According to r²SCAN, tetragonal ordered Sn0.75Ge0.25O (space group No. 99) has a density of 6.04 g/cm³, an energy above competing phases of 118 meV/atom and a cohesive energy of 4.41 eV/atom.
According to r²SCAN, tetragonal ordered Sn0.625Ge0.125Si0.25 (space group No. 82) has a density of 5.09 g/cm³, an energy above competing phases of 98 meV/atom and a cohesive energy of 3.59 eV/atom.
According to r²SCAN, rhombohedral Al3Ge2Sb2 (space group No. 146) has a density of 4.16 g/cm³, an energy above competing phases of 98 meV/atom, a cohesive energy of 3.43 eV/atom and a states at Fermi level of 0.36 per eV per atom.
According to r²SCAN, tetragonal CaIn4Pb4 (space group No. 139) has a density of 8.44 g/cm³, an energy above competing phases of 77 meV/atom, a cohesive energy of 2.67 eV/atom and a states at Fermi level of 0.47 per eV per atom.
According to r2SCAN+rVV10, rhombohedral germanium telluride (GeTe) (space group No. 166) has a density of 5.84 g/cm³, a cohesive energy of 3.35 eV/atom and a states at Fermi level of 0.034 per eV per atom. As measured, GeTe (R3m) has a density of 6.14 g/cm³ and a cohesive energy of 589 kJ/mol (heats of formation).
According to r²SCAN, Re3Ni (space group P63/mmc) has a density of 18.89 g/cm³, an energy above competing phases of -100 meV/atom, a cohesive energy of 6.94 eV/atom and a states at Fermi level of 0.34 per eV per atom.
According to r²SCAN, cubic lanthanum hexaboride (LaB6) (space group No. 221) has a density of 4.72 g/cm³, an energy above competing phases of -183 meV/atom, a cohesive energy of 6.50 eV/atom and a states at Fermi level of 0.11 per eV per atom. Measurements on it find a density of 4.73 g/cm³ and a cohesive energy of 6.249 eV per atom (atomisation enthalpy at 298 K, laser-induced fluorescence).
At the r²SCAN level, tetragonal lithium aluminum telluride (LiAlTe2) (space group No. 122) shows a density of 3.98 g/cm³, an energy above competing phases of -57 meV/atom and a cohesive energy of 3.28 eV/atom.
According to r²SCAN, hexagonal ScZrPd6 (space group No. 194) has a density of 10.14 g/cm³, an energy above competing phases of 21 meV/atom, a cohesive energy of 5.15 eV/atom and a states at Fermi level of 0.20 per eV per atom.
According to r2SCAN+U, triclinic ordered W0.5Mo0.5O3 (space group No. 2) has a density of 5.92 g/cm³ and an energy above competing phases of 7 meV/atom.
According to r²SCAN, cubic Co3Te4 (space group No. 227) has a density of 7.45 g/cm³, a cohesive energy of 3.40 eV/atom and a states at Fermi level of 0.247 per eV per atom.
According to r2SCAN+rVV10, tetragonal LaYSb2Te2 (space group No. 99) has a density of 6.82 g/cm³, an energy above competing phases of 19 meV/atom, a cohesive energy of 4.58 eV/atom and a states at Fermi level of 0.18 per eV per atom.
At the r²SCAN level, orthorhombic Ta2Mo4C3N3 (space group No. 44) shows a density of 10.92 g/cm³, an energy above competing phases of 7 meV/atom, a cohesive energy of 6.95 eV/atom and a states at Fermi level of 0.13 per eV per atom.
According to r2SCAN+rVV10, monoclinic Au2SbAsTe2 (space group No. 4) has a density of 8.58 g/cm³, an energy above competing phases of 43 meV/atom and a cohesive energy of 3.13 eV/atom.
According to r²SCAN, hexagonal Zr2TiO3 (space group No. 174) has a density of 6.44 g/cm³, an energy above competing phases of 54 meV/atom, a cohesive energy of 6.93 eV/atom and a states at Fermi level of 0.05 per eV per atom.
According to r²SCAN, tetragonal diiron boride (space group No. 140) has a density of 7.41 g/cm³, an energy above competing phases of -28 meV/atom, a cohesive energy of 5.42 eV/atom and a states at Fermi level of 0.51 per eV per atom. In experiments on it, the density is 7.32 g/cm³ (tetragonal).
According to r²SCAN, K2SrHgSbAs (space group Pmc21) has a density of 4.81 g/cm³, an energy above competing phases of 34 meV/atom and a cohesive energy of 2.31 eV/atom.
At the r²SCAN level, half-Heusler TaFeSb (space group F-43m) shows a density of 11.51 g/cm³, an energy above competing phases of -55 meV/atom and a cohesive energy of 5.24 eV/atom.
At the r2SCAN+rVV10 level, Cs4Be2SnGeTe8 (space group F222) shows a density of 4.60 g/cm³, an energy above competing phases of 42 meV/atom and a cohesive energy of 3.10 eV/atom.
According to r2SCAN+U, monoclinic lithium chromate(V) (Li3CrO4) (space group No. 13) has a density of 3.45 g/cm³ and an energy above competing phases of 70 meV/atom.
According to r2SCAN+rVV10, K8Ag4InAl3As8 (space group P222) has a density of 4.23 g/cm³ and a cohesive energy of 2.98 eV/atom.
According to r²SCAN, Dy2Mn2BeB7 (space group Pmc21) has a density of 7.21 g/cm³, an energy above competing phases of 22 meV/atom and a states at Fermi level of 0.15 per eV per atom.
According to r2SCAN+rVV10, rhombohedral CaGe2S2 (space group No. 166) has a density of 3.45 g/cm³, an energy above competing phases of 33 meV/atom, a cohesive energy of 4.39 eV/atom and a states at Fermi level of 0.01 per eV per atom.
At the r²SCAN level, orthorhombic NbCu3 (space group No. 63) shows a density of 9.00 g/cm³, an energy above competing phases of 38 meV/atom, a cohesive energy of 4.51 eV/atom and a states at Fermi level of 0.45 per eV per atom.